{"formula": "CuCdAlTe3", "sg": "Cm, #8", "xc": "r2SCAN's bands fitted to HSE06's (with spin-orbit coupling)", "energy gap E_g of the band structure used, at the HSE06+SOC level [eV]": 1.32}
{"formula": "La3CuSiSe7", "sg": "P63, #173", "xc": "r2SCAN's bands fitted to HSE06's (with spin-orbit coupling)", "energy gap E_g of the band structure used, at the HSE06+SOC level [eV]": 2.15}